Calculated properties

SrLaNi4 [F-43m, No. 216] by r2SCAN => calculated band gap 0.00 eV
ZnCdAt4 [P2/m] by HSE06+D3 => calculated band gap 2.12 eV
SnPb2SiO8 [Immm, No. 71], cell parameters taken from SnGe2SiO8 by LDA => calculated band gap 1.83 eV
Y3InS6 [R3] by WC => calculated band gap 1.84 eV
Li2In2S3Se [C2] by r2SCAN => calculated band gap 2.50 eV
ordered Zn0.5Hg0.5O [R-3m, No. 166] by DD-RSH-CAM => calculated band gap 3.05 eV
cubic SrF2 [Fm-3m] by LDA => calculated band gap 6.94 eV
2H-CuAlO2 [P63/mmc] by M11-L => calculated band gap 2.20 eV
alpha-quartz SiO2 [P3_221, No. 154] by LDA => calculated band gap 5.85 eV [measured: band gap 9.0 eV (quartz, approximate)]
KNaAu2Te2 [P-3m1, No. 164], cell parameters taken from KNaAg2Te2 by r²SCANh => calculated band gap 0.00 eV
Zr2VCr [R-3m], on the lattice of Zr2VMo by PBEsol+DMFT => calculated band gap 0.00 eV
PtIrAl2 [Fm-3m] by r2SCAN => calculated band gap 0.00 eV
Ac4N2O2BrCl [Cm] by SG4 => calculated band gap 1.56 eV
BP [Fm-3m] by vdW-DF3-opt2 => calculated band gap 0.00 eV [measured: BP (F-43m): band gap 2.0 eV (298 K)]
InY2AlN4 [I-4, No. 82] by PBEsol => calculated band gap 1.82 eV
Ca2N2F [C2/c, No. 15], (001)-plane biaxial strain: +2% by HSE06 => calculated band gap 0.00 eV